Simulation summary

A vacancy of N next to interstitial H in BN (space group F-43m) (charge +2, atom: B with 3 N at 1.48 Å, 1.8 Å from the defect) was studied in DFT-r2SCAN (remark: the H fills the vacancy), where its ground-state q_Bader(B) equals 2.16 e and its shift in the QTAIM atomic charge of B from its value in the defect-free crystal equals -0.03 e. Within DFT-r2SCAN, a N-for-O substitution adjacent to a B-for-Mg substitution in MgO (charge -2, atom: B with 1 N at 1.34 Å and 4 Mg at 2.50 to 2.51 Å, part of the defect) is found to have a ground-state q_Bader(B) of 0.76 e.